{"formula": "FeWTa2", "sg": "P4/mmm, no. 123", "case": "magnetic ordering: ferromagnetic", "xc": "HISS", "calculated band gap [eV]": 0.00}
{"formula": "Ti2SiGeO8", "sg": "I-4m2, no. 119", "xc": "DFT-PBEsol", "remark": "without LO-TO splitting", "top zone-centre optical mode [cm⁻¹]": 975}
{"formula": "Hf2GeSiO8", "sg": "I-4", "xc": "DFT-r2SCAN", "remark": "doubtful: the result may have an error that comes from the set-up or the analysis", "first-shell ⟨d⟩ at the Hf site [Å]": 2.151}
{"formula": "Tl2Cu2CaBa2O8", "sg": "I4/mmm, no. 139", "case": "at p = 8 GPa", "xc": "r²SCAN+rVV10", "electronic density of states near the Fermi level (within about 0.4 eV) [states/eV per atom]": 0.144}